{"formula": "NiGe", "case": "(001)-cut slab, ~9 Å thick, outermost Ge replaced by Al", "xc": "PBE", "remark": "doubtful", "average DOS within approximately ±0.2 eV of the Fermi level [states/eV per atom]": 0.419}
{"formula": "MgAl(10-10) surface", "sg": "R-3m", "case": "3.5 Å slab", "xc": "PBEsol", "remark": "doubtful", "average DOS within approximately ±0.2 eV of the Fermi level [states/eV per atom]": 0.616}
{"formula": "Rh", "case": "(110) film, about 8 Å thick, with Fe for the outermost Rh", "xc": "PBEsol", "average DOS within approximately ±0.2 eV of the Fermi level [states/eV per atom]": 1.285, "spin polarization near the Fermi level [%]": -11.51, "largest on-site spin moment [Bohr magnetons]": 2.978}
{"formula": "ReRu3(0001) surface", "sg": "P63/mmc", "case": "4.3 Å slab", "xc": "r2SCAN", "average DOS within approximately ±0.2 eV of the Fermi level [states/eV per atom]": 1.173}
{"formula": "ZrNbCN(11-20) surface", "sg": "P3m1", "case": "9.4 Å slab", "xc": "PBEsol", "average DOS within approximately ±0.2 eV of the Fermi level [states/eV per atom]": 0.491}
{"formula": "CdAl2", "case": "(100)-cut slab, roughly 7 Å in thickness, corresponding to a {110} face of the cubic parent", "xc": "PBEsol", "average DOS within approximately ±0.2 eV of the Fermi level [states/eV per atom]": 0.410}
{"formula": "Y2Ni2Al", "sg": "Immm", "case": "(100) surface, 4.1 Å film", "xc": "PBEsol", "average DOS within approximately ±0.2 eV of the Fermi level [states/eV per atom]": 1.054}
{"formula": "B2 MgAu(110) surface", "sg": "Pm-3m", "case": "4.6 Å slab", "xc": "PBEsol", "average DOS within approximately ±0.2 eV of the Fermi level [states/eV per atom]": 0.468}